First-principles data

the reaction Zn(Me-amd)(C2H5)* → Zn(Me-amd)* + C2H5* on Ru(0001), Me-amd: N,N'-dimethylacetamidinate by optB88-vdW//rev-vdW-DF2 (remark: the same calculation in rev-vdW-DF2 missed its lab check; no saddle, as the path falls straight to the products; a reactant or product has no intact minimum) → energy of the proposed path's top relative to the gas-phase reactant -2.86 eV
the reaction MoO2Br2* → MoO2Br* + Br* on Mo(110) precovered with 10.7 Si per nm², 1.12 nm² cell by r²SCAN+rVV10//rev-vdW-DF2 (remark: the same calculation in rev-vdW-DF2 missed its lab check on clean surfaces' barriers; no saddle, as the path falls straight to the products; the top lies below the separated reactants or products) → energy of the proposed path's top relative to the gas-phase reactant -2.91 eV
elementary step IrH(PF₃)₄* + * → Ir(PF₃)₄* + H* on Ir(111) by RPBE//rev-vdW-DF2 (remark: no saddle, as the path falls straight to the products; further bonds break past the saddle) → energy of the proposed path's top relative to the gas-phase reactant 1.42 eV